DFT results

When KAg2PTe4 (space group I-42m) is calculated with hybrid DFT (HSE06), the volume is 32.9 Å³ per atom.